We ran r2SCAN+rVV10 on TiBr₄ on hydroxylated α-cristobalite SiO₂(101) with 4.9 Q3 silanols per nm² (molecular adsorption, coverage 0.61 nm⁻²) and found that its shortest bond from adsorbate Ti to surface O is 2.24 Å, its shortest H···Br hydrogen-bond distance (surface O-H donor) is 2.52 Å and its maximum adsorption-induced Br–Ti bond length change is 0.077 Å.

We ran rev-vdW-DF2 on TiCl4 adsorbed on Ir(111), with a quarter layer of O in fcc hollows (2×2) (coverage 0.98 per nm², intact) and found that its shortest bond from adsorbate Ti to surface O is 1.98 Å.

We ran r2SCAN+rVV10 on amorphous Al₂O₃ bearing 7.2 OH per nm², with adsorbed TiBr₄ (molecular adsorption, coverage 0.90 nm⁻²) (remark: partly dissociated, with a bond stretched by over 18%; one small patch, and a learned potential made the glass; the surface is metastable, as it has a lower form; a bond of the surface opens) and found that its shortest bond from adsorbate Ti to surface O is 1.98 Å, its shortest H···Br hydrogen-bond distance (surface O-H donor) is 2.17 Å and its maximum adsorption-induced Br–Ti bond length change is 0.533 Å.

We ran vdW-DF2 on TiCl4 adsorbed on TiN(111), with a full layer of O in the places of the next N, and H on one O in three (coverage 1.08 per nm², intact) (remark: an idealized termination) and found that its shortest bond from adsorbate Ti to surface O is 1.97 Å.

We ran rev-vdW-DF2 on Ti(NMe2)4 adsorbed on Ru(0001), with a quarter layer of O in hcp hollows (2×2) (molecular adsorption, coverage 0.99 nm⁻²) and found that its shortest bond from adsorbate Ti to surface O is 1.98 Å.